First-principles data

[HISS] H interstitial near the m-HfO2(001)/a-SiO2 interface, 6.3 Å into the amorphous SiO2 from interface 1, bonded to 1 O at charge +1, bonded to 1 Si at charge -1 (remark: one site in one model; its depth differs with its charge; the same calculation in HSE06 missed its lab check): ε(+1/-1) − E_VBM (monoclinic HfO2) = 4.64 eV